Compound; Space group; Functional; Volume [Å3/atom]
rhombohedral Ba2Mn2N6Np; R-3m, #166; DFT-r2SCAN; 15.8
tetragonal Fe3MnN4; I-42m, #121; DFT-r2SCAN; 10.9
rhombohedral At2FrRb; R-3m, #166; r2SCAN+rVV10; 57.5
orthorhombic Mg2MnPd5; Pbam, #55; DFT-r2SCAN; 15.2
tetragonal CuI4In; I-4, #82; r2SCAN+rVV10; 37.3
tetragonal MgPd3Ti2; P4/mmm, #123; DFT-r2SCAN; 15.6
CaLuIO6; P-31c; DFT-r2SCAN; 13.8
orthorhombic PdSiTa; Pnma, #62; DFT-r2SCAN; 14.9
triclinic C13H16N4O4S; P-1, #2; r2SCAN+rVV10; 9.4
tetragonal AgCa2NSr; P4/mmm, #123; r2SCAN+rVV10; 24.5
Pt5Sn; C2/m; DFT-r2SCAN; 16.0
monoclinic Fe2I8KRb; C2/m, #12; r2SCAN+U+rVV10; 44.4